According to PBEsol, a N_O center (site 2 of 3) in Pb3Hf2SnO9 in P3m1, No. 156 (1-in-18 replacement) has a ΔE_sub of 5.2 eV. According to PET-OMat-S (machine-learned potential), Si substituting for Al in Ni5Al2Ge in C2/m (1 in 8) has a ΔE_sub of 0.1 eV. According to N12, a Mo_Ti center in ordered Hf0.5Ti0.5Mn2 in F-43m, No. 216 (1-in-4 replacement) has a ΔE_sub of 0.8 eV. At the PBEsol level, Se substituting for Te in Ca3NTe in R-3m (1 in 7) shows a ΔE_sub of -0.1 eV. According to HSE06+D3(BJ), a Br_S center in WSSe in P-6m2, No. 187 (1-in-8 replacement) (remark: doubtful: it includes the strain energy of another functional's geometry) has a ΔE_sub of 2.3 eV. According to HSE06, an Ag_Zn center in MgZn2Al2 in I4/mmm, No. 139 (1-in-10 replacement) has a ΔE_sub of 0.0 eV. According to PET-OMat-S (machine-learned potential), a Ce_Zr center in cubic zirconium nitride (1-in-16 replacement) has a ΔE_sub of 0.7 eV. According to LDA, a Cd_Ti center in Ti4O5 in I4/m, No. 87 (1-in-16 replacement) (remark: doubtful: it includes the strain energy of another functional's geometry) has a ΔE_sub of 5.4 eV. According to r²SCAN, an Ag_Ge center in scheelite-type zirconium germanate (1-in-4 replacement) has a ΔE_sub of 7.7 eV. At the PET-MAD-S 1.6 (machine-learned potential) level, a Mo_Nb center in Cr3Si-type Nb3Rh (1-in-24 replacement) shows a ΔE_sub of 0.2 eV. According to SevenNet-l3i5 (machine-learned potential), a Zn_Cd center in cadmium cyanamide in R-3m, No. 166 (1-in-8 replacement) has a ΔE_sub of -0.2 eV. At the r²SCAN level, an Al_Ga center (site 2 of 3) in Y2Pt3PdGa4 in C222, No. 21 (1-in-12 replacement) shows a ΔE_sub of -0.4 eV. According to r²SCAN+rVV10, a C_Ge center (site 6 of 8) in Ge4Si3 in Cm, No. 8 (1-in-24 replacement) (remark: doubtful: the cell isn't fully relaxed) has a ΔE_sub of 1.8 eV. At the HSE06 level, a Cu_Bi center (7-fold site) in triclinic bismuth niobate (1-in-4 replacement) shows a ΔE_sub of 2.9 eV. At the r²SCAN+D3(BJ)-ATM level, an As_Cd center in stannite Cu2CdSiTe4 in I-42m, No. 121 (1-in-4 replacement) shows a ΔE_sub of 2.3 eV. According to PBEsol, an In_Ga center (next to 2 As, 1 P and 1 Sb) in Ga6PAs3Sb2 in C2, No. 5 (1-in-24 replacement) has a ΔE_sub of 0.3 eV. At the LDA level, a Ge_Al center (next to 9 Al and 3 Cr) in gamma2-Cr5Al8 (1-in-16 replacement) (remark: doubtful: it includes the strain energy of another functional's geometry) shows a ΔE_sub of 0.4 eV. According to mBEEF, a Te_Se center (next to 6 La) in La4YSe5 in I4/mmm, No. 139 (1-in-25 replacement) (remark: doubtful: it includes the strain energy of another functional's geometry) has a ΔE_sub of 1.0 eV. At the r²SCAN+rVV10+SOC level, N substituting for P in Sc2PAs in R-3m (1 in 13) shows a ΔE_sub of 0.8 eV. At the PET-OMat-S (machine-learned potential) level, P substituting for C (next to 1 Si) in SnSi4C3Ge2 in P3m1 (1 in 9) shows a ΔE_sub of 0.4 eV. According to PBEsol, an Y_Te center in γ-tellurium dioxide in P212121, No. 19 (1-in-8 replacement) has a ΔE_sub of -5.7 eV. According to TM, vanadium at the tungsten position in Nb3WMo4 in P4/mmm, No. 123 (1-in-4 replacement) (remark: doubtful: it includes the strain energy of another functional's geometry) has a ΔE_sub of 0.0 eV. According to HSE06, Pt substituting for Fe in BaFe2Al9 in P6/mmm (1 in 4) has a ΔE_sub of -3.6 eV. At the TM level, a Sc_Y center in YRuSn3 in I4mm, No. 107 (1-in-5 replacement) (remark: doubtful: it includes the strain energy of another functional's geometry) shows a ΔE_sub of 1.2 eV. According to r²SCAN, a Nb_Hf center in HfCoSi in Pnma, No. 62 (1-in-8 replacement) has a ΔE_sub of 0.3 eV. According to PET-OMat-S (machine-learned potential), Zn substituting for Ga in Sr2RuGa6 in P-3 (1 in 18) has a ΔE_sub of 0.3 eV. At the r²SCAN+D3(BJ) level, a Cl_Se center (site 4 of 6) in ordered PtSe1.2Te0.8 in P3m1, No. 156 (1-in-18 replacement) shows a ΔE_sub of 0.3 eV. At the HSE06 level, a Pb_In center in In2SnO5 in Cmcm, No. 63 (1-in-8 replacement) shows a ΔE_sub of 2.8 eV. At the LDA level, a Pb_Pt center in fluorite-type PtIn2 (1-in-8 replacement) (remark: doubtful: it includes the strain energy of another functional's geometry) shows a ΔE_sub of 1.9 eV. According to r²SCAN-L, a Ni_Cu center in La4CuZn in P4/mmm, No. 123 (1-in-4 replacement) (remark: doubtful: it includes the strain energy of another functional's geometry) has a ΔE_sub of 0.0 eV. At the r²SCAN level, Ti substituting for V in V4AlSe8 in F-43m (1 in 8) (remark: doubtful: the reference from which the result counts may be unsound) shows a ΔE_sub of -1.7 eV. According to r²SCAN, a Bi_Sn center in Sn3PtS7Te in R3m, No. 160 (1-in-6 replacement) has a ΔE_sub of 1.2 eV.